Relaxed structures from a DFT study of a Ge vacancy near the interface of pseudomorphic Si on Si0.75Ge0.25(001)

They can include metastable forms and reference structures, such as a clean host or a free molecule. Learned potentials proposed many of the starting structures, and made any amorphous part.

A periodic cell (Ge29Si210, charge -1, net moment 1 μB), relaxed in r2SCAN:
239
Lattice="12.287 0 0 0 12.287 0 0 0 32.6992" pbc="T T T"
Si 8.008 0.618 0.727
Si 11.691 1.911 0.743
Si 3.074 3.084 0.744
Si 6.743 4.348 0.722
Ge 10.455 5.55 0.749
Si 1.859 6.769 0.737
Si 5.53 8.017 0.734
Ge 0.649 10.424 0.722
Si 4.321 11.688 0.743
Ge 9.225 9.235 0.751
Ge 0.029 0.049 2.11
Si 3.703 1.246 2.099
Ge 7.384 2.485 2.103
Si 2.443 4.926 2.091
Si 6.167 6.189 2.086
Si 1.264 8.582 2.136
Si 4.913 9.845 2.112
Si 8.579 11.093 2.125
Si 11.106 3.722 2.161
Si 9.869 7.398 2.158
Si 1.892 0.642 3.481
Si 5.526 1.823 3.478
Si 9.259 3.088 3.478
Si 0.647 4.402 3.532
Ge 4.29 5.582 3.471
Si 8 6.794 3.451
Si 11.724 7.994 3.514
Si 3.084 9.245 3.496
Si 6.748 10.462 3.477
Ge 10.441 11.683 3.532
Si 7.386 8.614 4.801
Si 2.491 11.106 4.839
Si 6.134 0.001 4.854
Si 9.805 1.278 4.876
Ge 1.232 2.493 4.866
Ge 4.927 3.68 4.875
Ge 8.642 4.95 4.856
Si 3.664 7.425 4.888
Si 11.137 9.813 4.876
Si 0.1 6.252 4.977
Si 7.959 0.652 6.2
Si 11.624 1.892 6.23
Si 6.791 4.308 6.245
Si 10.516 5.561 6.246
Ge 5.556 7.987 6.222
Ge 9.251 9.181 6.188
Si 4.295 11.695 6.226
Si 3.064 3.116 6.271
Ge 0.688 10.473 6.302
Si 1.934 6.959 6.431
Si 12.242 0.08 7.575
Si 3.666 1.245 7.578
Si 7.365 2.464 7.584
Si 11.065 3.715 7.608
Si 2.493 4.972 7.617
Si 6.161 6.112 7.602
Si 9.883 7.359 7.604
Ge 8.588 11.072 7.575
Ge 4.766 9.797 7.673
Si 1.535 8.921 7.999
Si 1.811 0.611 8.915
Si 5.515 1.855 8.924
Si 9.209 3.062 8.942
Si 0.637 4.317 8.95
Si 8.019 6.725 8.927
Si 6.719 10.407 8.923
Si 4.33 5.521 8.992
Ge 11.757 8.045 8.985
Si 10.45 11.678 8.967
Si 2.234 10.801 9.935
Ge 3.614 7.543 10.084
Si 9.791 1.212 10.295
Si 1.249 2.459 10.282
Si 4.914 3.661 10.311
Si 8.565 4.887 10.29
Si 0.043 6.14 10.333
Ge 7.342 8.564 10.315
Ge 6.128 12.265 10.281
Si 10.991 9.843 10.368
Ge 4.122 11.506 11.466
Si 1.899 6.743 11.637
Si 5.455 7.888 11.626
Si 0.602 10.403 11.621
Si 7.981 0.603 11.69
Ge 11.678 1.798 11.653
Si 3.064 3.049 11.661
Si 6.745 4.274 11.67
Ge 10.42 5.551 11.65
Si 9.168 9.225 11.707
Si 3.593 1.13 12.931
Si 7.371 2.445 13.022
Si 2.468 4.903 13.018
Si 6.121 6.109 13.027
Si 9.77 7.389 13.045
Si 1.244 8.571 12.983
Ge 4.885 9.753 13.012
Si 0.008 12.214 13.027
Ge 11.044 3.677 13.077
Si 8.575 11.056 13.058
Ge 5.475 1.772 14.345
Si 1.831 0.542 14.379
Si 9.162 3.074 14.424
Si 0.652 4.285 14.392
Si 4.29 5.5 14.4
Si 7.949 6.743 14.401
Ge 11.66 8.001 14.381
Si 3.029 9.166 14.413
Si 6.74 10.428 14.407
Si 10.441 11.634 14.385
Ge 9.805 1.204 15.777
Ge 1.237 2.417 15.77
Si 4.89 3.661 15.756
Si 8.57 4.913 15.775
Ge 0.007 6.11 15.795
Si 3.675 7.34 15.768
Si 7.352 8.585 15.762
Si 11.037 9.839 15.79
Si 2.44 11.015 15.765
Si 6.114 12.236 15.782
Si 6.733 4.274 17.12
Si 5.514 7.97 17.125
Si 9.194 9.198 17.129
Si 0.6 10.435 17.139
Si 4.272 11.641 17.134
Si 7.936 0.576 17.152
Si 11.661 1.825 17.169
Si 3.091 3.056 17.155
Si 10.407 5.499 17.151
Si 1.867 6.746 17.168
Si 3.684 1.205 18.5
Si 7.355 2.44 18.492
Si 11.043 3.67 18.51
Si 2.458 4.895 18.512
Si 6.126 6.123 18.483
Si 9.815 7.358 18.492
Si 1.223 8.593 18.5
Si 4.9 9.807 18.495
Si 8.58 11.032 18.502
Si 12.279 12.269 18.51
Si 7.97 6.742 19.846
Si 11.662 7.974 19.849
Si 1.837 0.604 19.859
Si 5.521 1.827 19.859
Si 9.198 3.052 19.856
Si 0.605 4.29 19.858
Si 4.298 5.516 19.862
Si 3.062 9.206 19.86
Si 6.741 10.424 19.858
Si 10.429 11.655 19.855
Si 9.82 1.213 21.213
Si 1.222 2.449 21.215
Si 4.912 3.674 21.216
Si 8.591 4.903 21.208
Si 12.281 6.136 21.211
Si 3.68 7.363 21.215
Si 7.361 8.584 21.212
Si 11.05 9.816 21.211
Si 2.454 11.051 21.217
Si 6.139 12.273 21.215
Si 7.981 0.603 22.572
Si 11.665 1.835 22.568
Si 3.066 3.067 22.571
Si 6.754 4.292 22.572
Si 10.437 5.521 22.565
Si 1.836 6.753 22.57
Si 5.522 7.979 22.573
Si 9.207 9.204 22.567
Si 0.607 10.438 22.568
Si 4.296 11.668 22.573
Si 3.684 1.227 23.928
Si 7.372 2.45 23.927
Si 11.055 3.681 23.925
Si 2.454 4.912 23.927
Si 6.142 6.138 23.928
Si 9.827 7.365 23.925
Si 1.226 8.599 23.927
Si 4.914 9.826 23.928
Si 8.599 11.05 23.928
Si 12.283 12.283 23.927
Si 1.84 0.616 25.283
Si 5.528 1.843 25.283
Si 9.214 3.069 25.284
Si 0.612 4.301 25.282
Si 4.299 5.528 25.283
Si 7.987 6.756 25.285
Si 11.669 7.986 25.283
Si 3.07 9.218 25.282
Si 6.756 10.443 25.285
Si 10.442 11.672 25.285
Si 6.145 0.002 26.642
Si 9.832 1.231 26.644
Si 1.23 2.462 26.641
Si 4.918 3.688 26.639
Si 8.601 4.913 26.641
Si 0 6.146 26.64
Si 3.689 7.376 26.636
Si 7.378 8.603 26.641
Si 11.061 9.832 26.642
Si 2.461 11.064 26.639
Si 7.987 0.621 28
Si 11.676 1.853 28.001
Si 3.077 3.079 27.996
Si 6.758 4.303 27.999
Si 10.444 5.532 27.997
Si 1.846 6.767 27.992
Si 5.534 7.99 27.991
Si 9.22 9.226 28.001
Si 0.619 10.453 27.995
Si 4.303 11.68 27.999
Si 2.465 4.927 29.348
Si 9.831 7.378 29.35
Si 1.24 8.613 29.349
Si 4.928 9.835 29.346
Si 0.013 0.012 29.353
Si 3.695 1.241 29.359
Si 7.374 2.464 29.36
Si 11.063 3.697 29.363
Si 6.144 6.15 29.351
Si 8.611 11.074 29.361
Si 1.853 0.629 30.715
Si 5.534 1.855 30.725
Si 9.215 3.084 30.718
Si 0.628 4.319 30.71
Si 4.301 5.544 30.713
Si 7.984 6.771 30.705
Si 11.679 7.996 30.695
Si 3.09 9.223 30.704
Si 6.765 10.457 30.71
Si 10.46 11.701 30.714
Si 11.069 9.842 32.037
Si 6.16 0.009 32.078
Si 9.851 1.257 32.088
Si 1.242 2.479 32.071
Si 4.908 3.705 32.077
Si 8.583 4.929 32.062
Si 0.031 6.172 32.059
Si 3.695 7.387 32.077
Si 7.358 8.608 32.062
Si 2.508 11.076 32.052

A periodic cell (Ge29Si210, net moment 2 μB), relaxed in r2SCAN:
239
Lattice="12.287 0 0 0 12.287 0 0 0 32.6992" pbc="T T T"
Si 7.997 0.601 0.713
Si 11.672 1.883 0.71
Si 3.068 3.061 0.714
Si 6.747 4.318 0.705
Ge 10.44 5.53 0.738
Si 1.848 6.749 0.72
Si 5.526 7.998 0.717
Ge 9.211 9.22 0.734
Ge 0.636 10.407 0.702
Si 4.314 11.671 0.725
Ge 0.01 0.031 2.083
Si 3.696 1.23 2.075
Ge 7.376 2.457 2.101
Si 11.08 3.68 2.126
Si 2.431 4.894 2.057
Si 6.172 6.161 2.053
Si 9.841 7.382 2.14
Si 1.247 8.563 2.112
Si 4.908 9.827 2.09
Si 8.566 11.075 2.11
Si 1.875 0.633 3.44
Ge 4.299 5.53 3.412
Si 7.979 6.775 3.448
Si 5.512 1.795 3.47
Si 9.251 3.058 3.478
Si 0.625 4.338 3.473
Si 11.699 7.975 3.484
Si 3.075 9.221 3.461
Si 6.736 10.443 3.466
Ge 10.426 11.671 3.514
Ge 8.627 4.929 4.847
Si 3.674 7.367 4.798
Si 7.358 8.6 4.8
Si 2.48 11.099 4.78
Si 6.12 12.259 4.85
Si 9.802 1.249 4.886
Ge 1.22 2.462 4.85
Ge 4.921 3.656 4.859
Si 0.042 6.172 4.877
Si 11.103 9.793 4.851
Si 7.939 0.633 6.202
Si 11.636 1.846 6.241
Si 6.779 4.292 6.235
Si 10.507 5.531 6.234
Si 1.909 6.798 6.241
Ge 5.503 7.97 6.206
Ge 9.226 9.167 6.192
Ge 0.685 10.459 6.236
Si 4.254 11.68 6.205
Si 3.06 3.077 6.251
Si 12.248 0.021 7.6
Si 3.661 1.227 7.576
Si 7.36 2.457 7.582
Si 11.069 3.69 7.603
Si 2.482 4.929 7.581
Si 6.174 6.119 7.581
Si 9.918 7.353 7.592
Si 1.577 8.704 7.64
Ge 4.544 9.739 7.641
Ge 8.5 11.039 7.587
Si 1.82 0.622 8.941
Si 5.505 1.862 8.925
Si 9.208 3.06 8.941
Si 0.637 4.317 8.946
Si 4.327 5.513 8.94
Si 8.035 6.732 8.92
Ge 11.852 8.053 8.946
Si 6.571 10.38 8.935
Si 10.408 11.662 8.965
Ge 6.139 0.003 10.3
Si 9.806 1.218 10.298
Si 1.255 2.477 10.294
Si 4.911 3.678 10.317
Si 8.571 4.894 10.286
Si 0.048 6.147 10.318
Ge 3.66 7.401 10.258
Ge 7.356 8.58 10.304
Si 11.06 9.854 10.339
Si 2.382 11.05 10.254
Ge 10.423 5.569 11.647
Si 8.004 0.621 11.695
Ge 11.688 1.811 11.663
Si 3.068 3.081 11.678
Si 6.748 4.298 11.671
Si 1.847 6.751 11.7
Si 5.514 7.942 11.69
Si 9.213 9.243 11.683
Si 0.619 10.442 11.678
Ge 4.226 11.66 11.66
Si 3.629 1.24 13.048
Si 7.38 2.469 13.028
Si 9.778 7.408 13.043
Si 1.246 8.605 13.028
Ge 11.055 3.697 13.079
Si 2.475 4.915 13.053
Si 6.133 6.119 13.058
Ge 4.915 9.795 13.081
Si 8.603 11.069 13.055
Si 0.01 12.249 13.07
Si 1.837 0.579 14.42
Ge 5.517 1.839 14.416
Si 9.172 3.099 14.428
Si 0.65 4.302 14.414
Si 4.298 5.526 14.429
Si 7.967 6.766 14.418
Ge 11.655 8.022 14.404
Si 3.042 9.19 14.45
Si 6.785 10.45 14.441
Si 10.444 11.662 14.413
Ge 9.805 1.233 15.796
Ge 1.237 2.444 15.806
Si 4.911 3.709 15.809
Si 8.582 4.932 15.789
Ge 0.011 6.13 15.813
Si 3.685 7.362 15.797
Si 7.374 8.601 15.79
Si 11.041 9.862 15.811
Si 2.45 11.042 15.793
Si 6.136 12.262 15.807
Si 5.529 7.991 17.146
Si 7.948 0.6 17.18
Si 11.66 1.846 17.192
Si 3.099 3.08 17.18
Si 6.754 4.311 17.156
Si 10.414 5.516 17.169
Si 1.872 6.763 17.186
Si 9.208 9.214 17.156
Si 0.607 10.453 17.157
Si 4.289 11.661 17.152
Si 3.692 1.223 18.515
Si 7.361 2.462 18.515
Si 11.044 3.688 18.53
Si 2.462 4.914 18.532
Si 6.139 6.151 18.512
Si 9.824 7.372 18.513
Si 1.228 8.609 18.516
Si 4.909 9.826 18.511
Si 8.589 11.05 18.522
Si 12.282 12.286 18.525
Si 1.843 0.617 19.87
Si 5.527 1.843 19.875
Si 9.203 3.067 19.877
Si 0.609 4.303 19.874
Si 4.304 5.533 19.878
Si 7.982 6.761 19.869
Si 11.671 7.985 19.865
Si 3.069 9.219 19.872
Si 6.749 10.439 19.873
Si 10.436 11.668 19.872
Si 9.824 1.224 21.227
Si 1.226 2.458 21.224
Si 4.913 3.687 21.228
Si 8.594 4.916 21.224
Si 12.285 6.146 21.225
Si 3.683 7.376 21.227
Si 7.366 8.599 21.228
Si 11.055 9.826 21.223
Si 2.457 11.062 21.226
Si 6.143 12.286 21.226
Si 7.984 0.61 22.581
Si 11.669 1.842 22.577
Si 3.068 3.075 22.578
Si 6.756 4.3 22.581
Si 10.441 5.529 22.576
Si 1.84 6.76 22.579
Si 5.525 7.987 22.582
Si 9.212 9.213 22.579
Si 0.612 10.444 22.576
Si 4.299 11.675 22.58
Si 12.285 0 23.932
Si 3.684 1.231 23.932
Si 7.371 2.455 23.933
Si 11.056 3.686 23.93
Si 2.454 4.917 23.932
Si 6.141 6.144 23.934
Si 9.828 7.371 23.932
Si 1.226 8.603 23.932
Si 4.913 9.832 23.933
Si 8.6 11.056 23.935
Si 1.841 0.617 25.285
Si 5.527 1.843 25.285
Si 9.214 3.07 25.285
Si 0.612 4.302 25.285
Si 4.298 5.529 25.285
Si 7.986 6.756 25.286
Si 11.671 7.987 25.285
Si 3.07 9.218 25.284
Si 6.757 10.443 25.286
Si 10.443 11.673 25.288
Si 6.142 0 26.639
Si 9.83 1.23 26.642
Si 1.229 2.46 26.64
Si 4.914 3.686 26.638
Si 8.598 4.911 26.639
Si 12.285 6.144 26.64
Si 3.685 7.374 26.636
Si 7.374 8.601 26.639
Si 11.058 9.829 26.64
Si 2.457 11.062 26.638
Si 7.984 0.615 27.992
Si 11.675 1.846 27.995
Si 3.074 3.073 27.993
Si 6.755 4.298 27.993
Si 10.441 5.525 27.991
Si 1.844 6.761 27.99
Si 5.53 7.985 27.987
Si 9.216 9.217 27.994
Si 0.616 10.445 27.991
Si 4.299 11.674 27.994
Si 0.005 0.001 29.344
Si 7.368 2.455 29.348
Si 2.459 4.919 29.344
Si 6.138 6.142 29.343
Si 9.824 7.368 29.342
Si 1.233 8.604 29.344
Si 4.92 9.827 29.339
Si 8.603 11.063 29.349
Si 3.689 1.232 29.35
Si 11.059 3.688 29.352
Si 1.846 0.614 30.7
Si 5.53 1.843 30.711
Si 9.211 3.069 30.7
Si 0.621 4.306 30.7
Si 4.298 5.532 30.704
Si 7.979 6.757 30.695
Si 11.671 7.982 30.686
Si 3.084 9.21 30.695
Si 6.758 10.446 30.697
Si 10.449 11.683 30.698
Si 8.578 4.909 32.043
Si 0.018 6.156 32.048
Si 7.348 8.595 32.044
Si 11.057 9.826 32.022
Si 2.499 11.062 32.039
Si 9.835 1.235 32.065
Si 1.231 2.46 32.052
Si 4.906 3.689 32.061
Si 3.686 7.373 32.065
Si 6.152 12.283 32.063

A periodic cell (Ge29Si210), relaxed in r2SCAN:
239
Lattice="12.287 0 0 0 12.287 0 0 0 32.6992" pbc="T T T"
Si 8.005 0.591 0.735
Si 11.672 1.874 0.726
Si 3.066 3.063 0.749
Si 6.742 4.331 0.724
Si 1.842 6.753 0.736
Si 5.52 8.005 0.731
Ge 9.207 9.222 0.747
Ge 0.635 10.403 0.714
Si 4.313 11.67 0.742
Ge 10.423 5.545 0.763
Ge 0.015 0.019 2.107
Si 3.69 1.219 2.105
Ge 7.379 2.461 2.101
Si 11.069 3.679 2.126
Si 2.432 4.909 2.086
Si 6.161 6.178 2.079
Si 1.242 8.564 2.133
Si 4.903 9.829 2.113
Si 8.578 11.064 2.144
Si 9.816 7.399 2.179
Si 1.877 0.594 3.483
Si 5.518 1.812 3.473
Si 9.248 3.06 3.482
Si 0.612 4.323 3.474
Ge 4.292 5.574 3.456
Si 7.941 6.806 3.499
Si 11.694 7.97 3.505
Si 3.068 9.223 3.488
Si 6.731 10.45 3.489
Ge 10.45 11.646 3.557
Ge 1.217 2.447 4.846
Ge 8.601 4.927 4.848
Si 6.147 0.005 4.851
Si 9.821 1.254 4.887
Ge 4.919 3.675 4.855
Si 0.005 6.139 4.873
Si 3.642 7.404 4.874
Si 7.29 8.632 4.883
Si 11.144 9.766 4.92
Si 2.496 11.066 4.856
Si 7.964 0.664 6.202
Si 11.655 1.82 6.249
Si 3.057 3.083 6.223
Si 6.754 4.323 6.243
Si 10.474 5.504 6.233
Si 1.851 6.734 6.247
Ge 9.218 9.168 6.208
Si 4.3 11.739 6.215
Ge 5.399 8.072 6.358
Ge 0.755 10.362 6.369
Si 0.022 0.004 7.618
Si 3.692 1.282 7.555
Si 7.365 2.486 7.582
Si 11.062 3.666 7.601
Si 2.453 4.883 7.569
Si 6.106 6.139 7.605
Si 9.822 7.306 7.586
Ge 8.594 11.091 7.581
Si 1.448 8.447 7.817
Ge 4.637 10.023 7.864
Si 1.888 0.631 8.922
Si 5.524 1.891 8.927
Si 9.209 3.06 8.948
Si 0.62 4.284 8.948
Si 4.265 5.499 8.935
Si 7.97 6.722 8.929
Ge 11.691 7.947 8.969
Si 6.726 10.49 8.96
Si 10.472 11.672 8.974
Ge 3.427 7.464 10.045
Si 2.646 10.989 10.036
Ge 6.216 0.072 10.333
Si 9.839 1.224 10.3
Si 1.278 2.459 10.294
Si 4.896 3.69 10.318
Si 8.543 4.888 10.287
Si 12.271 6.083 10.346
Ge 7.35 8.605 10.293
Si 11.081 9.831 10.327
Si 5.39 7.994 11.541
Si 0.768 10.383 11.513
Ge 4.28 11.694 11.639
Si 8.055 0.66 11.724
Ge 11.717 1.8 11.658
Si 3.072 3.079 11.677
Si 6.727 4.307 11.669
Ge 10.381 5.531 11.671
Si 1.812 6.718 11.669
Si 9.221 9.244 11.681
Si 3.643 1.245 13.036
Si 7.391 2.494 13.04
Si 2.469 4.912 13.037
Si 6.068 6.173 12.97
Si 9.773 7.405 13.037
Si 1.262 8.595 12.981
Ge 4.913 9.8 13.04
Si 8.62 11.07 13.049
Si 0.091 12.191 12.971
Ge 11.054 3.672 13.088
Si 1.851 0.563 14.391
Ge 5.527 1.838 14.407
Si 9.177 3.099 14.44
Si 0.65 4.301 14.403
Si 4.293 5.537 14.401
Si 7.925 6.784 14.365
Ge 11.665 8.028 14.373
Si 3.046 9.188 14.419
Si 6.789 10.443 14.415
Si 10.503 11.638 14.354
Ge 9.835 1.21 15.761
Ge 1.242 2.434 15.78
Si 4.914 3.716 15.784
Si 8.565 4.952 15.759
Ge 0.017 6.138 15.793
Si 3.686 7.367 15.778
Si 7.371 8.602 15.772
Si 11.055 9.858 15.792
Si 2.458 11.034 15.774
Si 6.141 12.253 15.788
Si 6.754 4.312 17.138
Si 10.406 5.532 17.14
Si 5.528 7.99 17.132
Si 9.213 9.214 17.134
Si 0.615 10.451 17.143
Si 4.293 11.657 17.137
Si 7.967 0.584 17.15
Si 11.668 1.842 17.174
Si 3.103 3.079 17.158
Si 1.876 6.766 17.171
Si 3.697 1.222 18.498
Si 7.373 2.455 18.486
Si 11.04 3.694 18.501
Si 2.463 4.912 18.515
Si 6.14 6.15 18.5
Si 9.827 7.378 18.5
Si 1.232 8.609 18.507
Si 4.912 9.824 18.502
Si 8.594 11.044 18.508
Si 0.002 12.285 18.513
Si 1.849 0.618 19.858
Si 5.536 1.839 19.855
Si 9.207 3.067 19.858
Si 0.607 4.305 19.854
Si 4.305 5.531 19.866
Si 7.983 6.762 19.857
Si 11.673 7.987 19.856
Si 3.072 9.219 19.865
Si 6.752 10.437 19.864
Si 10.441 11.667 19.86
Si 9.826 1.226 21.215
Si 1.225 2.46 21.211
Si 4.919 3.683 21.215
Si 8.597 4.915 21.212
Si 12.286 6.145 21.215
Si 3.685 7.373 21.22
Si 7.368 8.598 21.222
Si 11.057 9.827 21.218
Si 2.46 11.063 21.219
Si 6.146 12.286 21.216
Si 7.987 0.612 22.574
Si 11.671 1.843 22.569
Si 3.07 3.075 22.567
Si 6.758 4.3 22.573
Si 10.442 5.528 22.569
Si 1.841 6.759 22.573
Si 5.527 7.986 22.577
Si 9.214 9.214 22.575
Si 0.614 10.446 22.572
Si 4.302 11.677 22.574
Si 12.285 0.002 23.929
Si 3.684 1.233 23.927
Si 7.372 2.456 23.929
Si 11.057 3.686 23.927
Si 2.457 4.915 23.928
Si 6.142 6.142 23.931
Si 9.829 7.37 23.929
Si 1.227 8.603 23.929
Si 4.915 9.832 23.93
Si 8.601 11.058 23.932
Si 1.841 0.618 25.284
Si 5.527 1.845 25.284
Si 9.215 3.07 25.285
Si 0.614 4.301 25.285
Si 4.299 5.529 25.285
Si 7.987 6.756 25.286
Si 11.671 7.987 25.285
Si 3.071 9.219 25.284
Si 6.757 10.445 25.286
Si 10.444 11.675 25.287
Si 6.141 0.002 26.641
Si 9.83 1.231 26.646
Si 1.229 2.461 26.645
Si 4.912 3.687 26.643
Si 8.598 4.911 26.642
Si 12.285 6.143 26.642
Si 3.684 7.374 26.637
Si 7.373 8.6 26.64
Si 11.059 9.831 26.642
Si 2.458 11.063 26.64
Si 7.983 0.617 27.998
Si 11.674 1.848 28.002
Si 3.073 3.075 28.003
Si 6.754 4.298 28
Si 10.44 5.525 27.997
Si 1.843 6.76 27.995
Si 5.529 7.984 27.991
Si 9.215 9.218 27.997
Si 0.616 10.447 27.995
Si 4.299 11.677 27.999
Si 9.822 7.369 29.347
Si 4.919 9.828 29.344
Si 0.007 0.003 29.353
Si 3.691 1.233 29.363
Si 7.367 2.457 29.361
Si 11.056 3.688 29.365
Si 2.454 4.92 29.357
Si 6.133 6.142 29.352
Si 1.231 8.605 29.351
Si 8.601 11.064 29.354
Si 1.847 0.618 30.715
Si 5.532 1.843 30.73
Si 9.209 3.07 30.718
Si 0.614 4.309 30.719
Si 4.293 5.531 30.718
Si 7.975 6.761 30.702
Si 11.668 7.983 30.694
Si 3.082 9.212 30.703
Si 6.756 10.447 30.705
Si 10.449 11.681 30.705
Si 11.054 9.825 32.033
Si 9.836 1.229 32.078
Si 1.232 2.463 32.074
Si 4.902 3.689 32.083
Si 8.571 4.917 32.057
Si 0.007 6.163 32.068
Si 3.682 7.375 32.078
Si 7.344 8.598 32.055
Si 2.498 11.062 32.052
Si 6.155 12.278 32.082

A periodic cell (Ge29Si210, charge -4), relaxed in r2SCAN:
239
Lattice="12.287 0 0 0 12.287 0 0 0 32.6992" pbc="T T T"
Si 7.975 0.64 0.717
Si 11.663 1.93 0.745
Si 6.721 4.377 0.726
Si 1.834 6.789 0.744
Si 5.507 8.039 0.74
Ge 9.197 9.253 0.748
Ge 0.626 10.445 0.727
Si 4.297 11.71 0.748
Si 3.054 3.111 0.753
Ge 10.416 5.572 0.76
Ge 0.004 0.072 2.118
Si 3.681 1.27 2.105
Ge 7.364 2.511 2.097
Si 2.42 4.952 2.107
Si 6.137 6.214 2.097
Si 1.232 8.6 2.142
Si 4.884 9.866 2.119
Si 8.535 11.114 2.111
Si 11.071 3.737 2.162
Si 9.809 7.419 2.172
Si 1.874 0.663 3.491
Si 5.511 1.862 3.474
Si 9.228 3.109 3.489
Si 0.613 4.412 3.528
Ge 4.265 5.623 3.495
Si 7.938 6.837 3.492
Si 11.676 8.006 3.501
Si 3.051 9.271 3.502
Si 6.72 10.485 3.481
Ge 10.387 11.713 3.509
Si 6.13 0.045 4.833
Si 11.06 9.834 4.827
Si 2.479 11.129 4.849
Si 9.792 1.3 4.885
Ge 1.217 2.517 4.879
Ge 4.903 3.71 4.883
Ge 8.593 4.97 4.867
Si 3.623 7.467 4.916
Si 7.289 8.654 4.866
Si 0.04 6.251 4.957
Si 7.95 0.678 6.206
Si 11.623 1.887 6.245
Si 10.473 5.556 6.248
Ge 9.207 9.195 6.191
Ge 0.601 10.489 6.218
Si 4.313 11.761 6.204
Si 3.049 3.158 6.29
Si 6.744 4.354 6.274
Ge 5.432 8.108 6.344
Si 1.855 6.95 6.396
Si 12.278 0.069 7.581
Si 3.667 1.282 7.568
Si 7.35 2.496 7.593
Si 11.056 3.712 7.611
Si 2.455 5.006 7.632
Si 6.084 6.171 7.632
Si 9.797 7.34 7.598
Ge 8.602 11.1 7.59
Si 1.313 8.867 7.846
Ge 4.65 10.013 7.836
Si 1.919 0.4 8.895
Si 5.508 1.891 8.937
Si 9.209 3.06 8.95
Si 7.96 6.733 8.94
Si 6.734 10.478 8.928
Si 0.647 4.243 8.961
Si 4.258 5.626 9.028
Ge 11.666 7.975 8.955
Si 10.486 11.663 8.965
Si 2.562 10.346 9.635
Si 1.317 2.323 10.237
Ge 6.164 0.029 10.324
Si 9.831 1.203 10.293
Si 4.894 3.721 10.309
Si 8.561 4.891 10.291
Si 0.054 6.095 10.327
Ge 3.573 7.64 10.263
Ge 7.335 8.6 10.319
Si 11.041 9.813 10.361
Ge 4.148 11.468 11.437
Si 0.777 10.296 11.465
Ge 11.739 1.75 11.635
Ge 10.433 5.529 11.648
Si 8.034 0.613 11.701
Si 3.081 3.005 11.652
Si 6.75 4.273 11.675
Si 1.886 6.686 11.694
Si 5.493 7.894 11.694
Si 9.2 9.22 11.694
Si 3.647 1.09 12.914
Si 0.108 12.112 12.928
Si 7.401 2.445 13.025
Si 2.475 4.842 13.03
Si 9.791 7.377 13.041
Si 1.256 8.546 12.99
Ge 4.939 9.778 13.047
Ge 11.08 3.639 13.058
Si 6.156 6.096 13.053
Si 8.618 11.046 13.056
Si 1.869 0.506 14.344
Ge 5.507 1.756 14.344
Si 10.522 11.602 14.335
Si 9.198 3.061 14.417
Si 0.668 4.248 14.403
Si 4.308 5.475 14.399
Si 7.986 6.725 14.414
Ge 11.679 7.987 14.386
Si 3.061 9.147 14.405
Si 6.796 10.42 14.43
Ge 9.853 1.172 15.745
Ge 1.258 2.37 15.757
Si 4.918 3.642 15.757
Si 8.61 4.894 15.78
Ge 0.029 6.088 15.793
Si 3.697 7.321 15.763
Si 7.39 8.57 15.774
Si 11.063 9.826 15.788
Si 2.468 10.994 15.756
Si 6.153 12.227 15.789
Si 7.981 0.564 17.143
Si 3.112 3.033 17.145
Si 6.763 4.261 17.118
Si 5.539 7.955 17.12
Si 9.226 9.188 17.137
Si 0.628 10.421 17.135
Si 4.3 11.626 17.127
Si 11.686 1.802 17.165
Si 10.436 5.483 17.161
Si 1.891 6.729 17.164
Si 3.706 1.188 18.495
Si 7.387 2.425 18.485
Si 11.068 3.649 18.508
Si 2.477 4.874 18.503
Si 6.152 6.109 18.479
Si 9.842 7.346 18.497
Si 1.244 8.578 18.497
Si 4.92 9.792 18.49
Si 8.604 11.021 18.504
Si 0.012 12.25 18.51
Si 7.991 6.734 19.846
Si 1.857 0.594 19.857
Si 5.546 1.815 19.85
Si 9.221 3.043 19.857
Si 0.627 4.277 19.857
Si 4.317 5.504 19.854
Si 11.685 7.965 19.852
Si 3.081 9.196 19.857
Si 6.759 10.415 19.854
Si 10.449 11.644 19.859
Si 9.835 1.204 21.215
Si 1.239 2.437 21.214
Si 4.928 3.663 21.21
Si 8.608 4.895 21.207
Si 0.01 6.124 21.212
Si 3.694 7.351 21.21
Si 7.375 8.576 21.212
Si 11.064 9.806 21.215
Si 2.467 11.041 21.216
Si 6.153 12.264 21.212
Si 7.991 0.599 22.572
Si 11.678 1.832 22.569
Si 3.08 3.063 22.568
Si 6.766 4.289 22.569
Si 10.449 5.519 22.566
Si 1.849 6.749 22.569
Si 5.532 7.975 22.571
Si 9.217 9.201 22.569
Si 0.619 10.435 22.569
Si 4.307 11.665 22.571
Si 3.69 1.223 23.927
Si 7.376 2.447 23.926
Si 11.061 3.678 23.925
Si 2.461 4.907 23.925
Si 6.147 6.134 23.927
Si 9.832 7.362 23.926
Si 1.232 8.594 23.926
Si 4.918 9.822 23.926
Si 8.604 11.047 23.929
Si 0.002 12.28 23.928
Si 1.843 0.621 25.284
Si 5.53 1.846 25.285
Si 9.216 3.073 25.284
Si 0.615 4.305 25.283
Si 4.301 5.531 25.283
Si 7.988 6.758 25.285
Si 11.672 7.99 25.284
Si 3.072 9.221 25.283
Si 6.758 10.445 25.286
Si 10.444 11.676 25.286
Si 6.14 0.004 26.643
Si 9.828 1.234 26.645
Si 1.226 2.466 26.642
Si 4.912 3.69 26.64
Si 8.597 4.915 26.642
Si 12.283 6.149 26.641
Si 3.684 7.378 26.637
Si 7.373 8.605 26.642
Si 11.058 9.836 26.642
Si 2.456 11.067 26.64
Si 7.979 0.631 28
Si 11.668 1.864 28.002
Si 3.067 3.091 27.998
Si 6.75 4.312 27.999
Si 10.437 5.541 27.997
Si 1.839 6.777 27.994
Si 5.525 7.999 27.992
Si 9.212 9.235 28.001
Si 0.612 10.463 27.998
Si 4.293 11.692 28.002
Si 4.912 9.844 29.347
Si -0.001 0.023 29.357
Si 3.678 1.253 29.36
Si 7.359 2.473 29.36
Si 11.048 3.706 29.366
Si 2.448 4.938 29.354
Si 6.129 6.157 29.352
Si 9.818 7.387 29.35
Si 1.226 8.622 29.354
Si 8.597 11.082 29.361
Si 1.836 0.648 30.721
Si 5.514 1.875 30.726
Si 9.197 3.098 30.719
Si 0.608 4.337 30.718
Si 4.285 5.56 30.717
Si 7.967 6.787 30.704
Si 11.663 8.01 30.7
Si 3.073 9.239 30.71
Si 6.746 10.472 30.71
Si 10.442 11.714 30.716
Si 11.048 9.855 32.039
Si 6.132 0.026 32.073
Si 9.828 1.269 32.087
Si 1.221 2.499 32.079
Si 4.888 3.723 32.083
Si 8.558 4.945 32.059
Si 0.003 6.188 32.07
Si 3.672 7.402 32.082
Si 7.333 8.622 32.06
Si 2.487 11.093 32.057
